DFT results

Compound, Symmetry, System, Functional, Remark, Result
MoSr3O6, "P2_1/c, No. 14", (100) plane strained biaxially by +1%, CHGNet 0.3.0 (machine-learned potential), -, "strain energy Es 1.118 meV atom⁻¹; average in-plane normal stress (+ tensile, − compressive) 1.192 GPa"
SrCd2As2, P-3m1, +1.6% uniaxial strain along [0001], TPSS, -, strain energy Es 1.349 meV atom⁻¹; uniaxial tensile stress (negative in compression) 1.060 GPa
4H-Ge, "P6_3/mmc, No. 194", shear strain of +3% between the [11-20] and [1-100] directions, Tersoff (force field), -, strain energy Es 3.711 meV atom⁻¹; shearing stress 1.743 GPa
AlPt2, "Pmma, No. 51", -3% biaxial (100) strain at constant perpendicular cell length, MEAM (force field), -, "strain energy Es 53.22 meV atom⁻¹; average in-plane normal stress (+ tensile, − compressive) -21.48 GPa"
orthorhombic CoMnGe, -, shear strain of +1.12% between the [100] and [001] directions, CHGNet 0.3.0 (machine-learned potential), -, strain energy Es 0.120 meV atom⁻¹; shearing stress 0.264 GPa
1T-PtS2, P-3m1, +1.12% shear strain between [1-100] and [0001], vdW-DF-cx, doubtful: it relaxed to a cell whose proportions differ from the given one's by over 8%, strain energy Es 0.336 meV atom⁻¹; shearing stress 0.557 GPa
Sn4CGe3, P3m1, +1.8% shear strain between [0001] and [1-100], GFN1-xTB (tight binding), -, strain energy Es 0.306 meV atom⁻¹; shearing stress 0.229 GPa
CrF6, "R-3, No. 148", (11-20) plane strained biaxially by +1.5%, r²SCAN+rVV10, -, "strain energy Es -0.107 meV atom⁻¹; average in-plane normal stress (+ tensile, − compressive) 0.584 GPa"
tetragonal perovskite NbKO3, -, (110) plane strained biaxially by -1%, r²SCAN, -, "strain energy Es 2.330 meV atom⁻¹; average in-plane normal stress (+ tensile, − compressive) -2.624 GPa"
PtZn8, I4/mmm, "+2% biaxial strain in the (001) plane, other dimensions held", r²SCAN, doubtful, strain energy Es 7.625 meV atom⁻¹
Sc6AsN5, "P31m, No. 157", (0001) plane strained biaxially by -0.5%, DFT-LDA, -, "strain energy Es 0.090 meV atom⁻¹; average in-plane normal stress (+ tensile, − compressive) -0.152 GPa"
CSi4, "Imm2, No. 44", (001) plane strained biaxially by +1.5%, r²SCAN, -, "strain energy Es 5.100 meV atom⁻¹; average in-plane normal stress (+ tensile, − compressive) 3.450 GPa"
PdBaS2, "Cmcm, No. 63", (001) plane strained biaxially by -1%, SevenNet-0 (machine-learned potential), -, "strain energy Es 1.201 meV atom⁻¹; average in-plane normal stress (+ tensile, − compressive) -0.763 GPa"
Rb2Si2Se5, "C2/c, No. 15", -3.6% biaxial (001) strain at constant perpendicular cell length, PET-OMat-S (machine-learned potential), -, "strain energy Es 6.856 meV atom⁻¹; average in-plane normal stress (+ tensile, − compressive) -0.950 GPa"
IrRuO4, "Pmn2_1, No. 31", (001) plane strained biaxially by -1.2%, r²SCAN, -, "strain energy Es 3.194 meV atom⁻¹; average in-plane normal stress (+ tensile, − compressive) -3.927 GPa"
Cu3Pt4, "R3, No. 146", "-1.5% strain along [1-100], no Poisson relaxation", MEAM (force field), -, strain energy Es 2.903 meV atom⁻¹; uniaxial tensile stress (negative in compression) -4.581 GPa
CdI2-type VTe2, -, (0001) plane strained biaxially by -1.5%, DFT-LDA, doubtful, "strain energy Es 4.768 meV atom⁻¹; average in-plane normal stress (+ tensile, − compressive) -2.120 GPa"
Sn2Mn3, "Pnma, No. 62", (001) plane strained biaxially by -1.5%, HSE12, doubtful, "strain energy Es 4.035 meV atom⁻¹; average in-plane normal stress (+ tensile, − compressive) -2.010 GPa"
Cu3BaO4, "Cmmm, No. 65", -2.25% uniaxial strain parallel to [100], r²SCAN, "doubtful: the cells may be in different spin or electronic states, so their differences needn't come from the stated change", strain energy Es 8.002 meV atom⁻¹; uniaxial tensile stress (negative in compression) -5.394 GPa
TlBiF6, "Fm-3m, No. 225", -1.2% uniaxial strain parallel to [001], r²SCAN, -, strain energy Es 2.184 meV atom⁻¹; uniaxial tensile stress (negative in compression) -2.326 GPa
Al2NiCoIr2Hf2, "P-4m2, No. 115", -1% uniaxial strain parallel to [100], SevenNet-l3i5 (machine-learned potential), -, strain energy Es -1.577 meV atom⁻¹; uniaxial tensile stress (negative in compression) -0.409 GPa
TlInCl6, C2, -1.2% biaxial strain in the (001) plane, rev-vdW-DF2, -, "strain energy Es 1.630 meV atom⁻¹; average in-plane normal stress (+ tensile, − compressive) -0.592 GPa"
La4Ti3O12, R-3, -2% biaxial strain in the (11-20) plane, PET-MAD-S 1.6+D3(BJ) (machine-learned potential), -, "strain energy Es 9.076 meV atom⁻¹; average in-plane normal stress (+ tensile, − compressive) -6.295 GPa"
RhK2CsO2, "I4/mmm, No. 139", +3% biaxial (001) strain at constant perpendicular cell length, PET-OMat-S+D3(BJ) (machine-learned potential), -, "strain energy Es 8.741 meV atom⁻¹; average in-plane normal stress (+ tensile, − compressive) 1.851 GPa"